First-principles data

## rock-salt magnesium oxide
PBEsol results
ρ: 3.58 g/cm3
observed: density 3.56 g/cm³ (periclase)

## Ge2N2S [Cmc2_1, no. 36]
HSE06 results
theoretical E_g: 3.75 eV

## NbSe2I2 [P-1, no. 2]
HSE06+D3 results
theoretical E_g: 1.65 eV

## Cs2TiF6 [P-3m1]
DD-r2SCANH with spin-orbit coupling results
minimum direct energy gap less the fundamental gap with the dielectric-dependent hybrid DD-r²SCANH: 0.00 eV

## SnInF3 [P-3, no. 147]
optB86b-vdW results
cell volume per atom: 21.0 A^3/atom

## tungsten(VI) oxide [P6_3cm, no. 185]
r2SCAN+rVV10 results
total magnetic moment per atom: 0.00 μB per atom

## chalcopyrite zinc tin arsenide
r2SCAN+rVV10 results
formation enthalpy: -0.25 eV atom⁻¹
observed: formation enthalpy -58.6 kJ/mol

## Ru2ThSi2 [I4/mmm, no. 139], (001) slab
r2SCAN results
γ_surf: 1.65 J/m2

## TlSbF8 [P2_1, no. 4]
r2SCAN+rVV10 results
total magnetic moment per atom: 0.00 μB per atom

## La–V_O pair (threefold O site) in polar-phase HfO2 for Δμ(O) = −2 eV
VASP (PBEsol, Makov-Payne) results
remark: Fermi level 2 eV below the conduction edge
ΔE_form: 2.47 eV

## VPbO3Cl [P2_1/c, no. 14], spin-unpolarized
r2SCAN+rVV10 results
formation enthalpy: -2.04 eV atom⁻¹

## barium zincate [P3_121, no. 152]
r2SCAN results
hydrogenic donor ionization energy E_D: 40.76 meV
hydrogenic donor radius: 13.0 Å
total (electronic + ionic) dielectric constant ε_0 for screening of a point charge: 13.6

## PdCsTe [P2_1/c, no. 14]
r2SCAN+rVV10 results
formation enthalpy: -0.79 eV atom⁻¹

## TaCoS4 [P2_1/m, no. 11]
r2SCAN+rVV10 results
total magnetic moment per atom: 0.00 μB per atom

## LiIrAl2 [Fm-3m]
PBE results
formation enthalpy: -0.72 eV atom⁻¹

## HgNi [Pm-3m, no. 221]
PBE results
total magnetic moment per atom: 0.00 μB per atom

## CuHfSi2 [P4/nmm, no. 129]
r2SCAN results
formation enthalpy: -0.47 eV atom⁻¹

## NaSnN [P63mc]
HSE06 results
theoretical min. direct gap: 2.25 eV

## LaBSe3 [P21/c]
r2SCAN+rVV10 results
theoretical E_g: 1.90 eV

## GaSb, doped with 10^19.35 cm⁻³ Zn, grown at 625 °C with anion share 1 and 10^−2 bar of hydrogen, annealed at 450 °C
VASP (PBEsol) results
remark: in holes, at the solubility limit
log10 of the doping limit in cm⁻³: 20.77

## Cu at the Al site of OFF-type silica containing 3 Ge
r2SCAN-D4 results
CO binding energy: 152 kJ mol⁻¹
N2 binding energy: 71.8 kJ mol⁻¹
CO2 binding energy: 45.5 kJ mol⁻¹
pore-limiting diameter (PLD): 5.9 Å

## Ta2CsCP2 [P4/mmm, no. 123]
PBE results
total magnetic moment per atom: 0.00 μB per atom

## Mo2LiNa3O8 [P4_332, no. 212]
r2SCAN results
cell volume per atom: 12.6 A^3/atom

## PaRbO3 [R-3m, no. 166]
r2SCAN results
cell volume per atom: 20.4 A^3/atom

## Cu2YRbSb2 [P-3m1, no. 164]
r2SCAN results
formation enthalpy: -0.66 eV atom⁻¹

## PtZrGe [Pnma, no. 62], point defect O_i
r2SCAN results
E_bind (single O interstitial): 2.19 eV
relaxation volume of one O interstitial: 8.6 Å3
change in total cell magnetisation on addition of one oxygen atom: 0.00 Bohr magnetons

## CsCl-type CuY, (211) slab
PBE results
γ_surf: 1.16 J/m2

## CuGaO2:Mg (N_Mg = 10^20.55 cm⁻³, T_growth = 500 °C, anion share = 0.7, Cu share = 1)
Our DFT code (r2SCAN) results
remark: an upper limit
compensating charge density (log10 of the value in cm⁻³): 12

## cesium tetrabromopalladate(II) [P4/mmm, no. 123]
r2SCAN+rVV10 results
ρ: 4.03 g/cm3
E_hull (compound itself excluded from the hull): 21 meV/atom
energy of cohesion: 3.07 eV atom⁻¹

## Ni12BaB6 [R-3m, no. 166], (13-41) slab, spin-unpolarized
r2SCAN results
γ_surf: 2.03 J/m2

## ZnSbAsO6 [P312, no. 149]
r2SCAN results
cell volume per atom: 10.8 A^3/atom

## Pd2CaSb [Fm-3m, no. 225]
r2SCAN results
cell volume per atom: 19.1 A^3/atom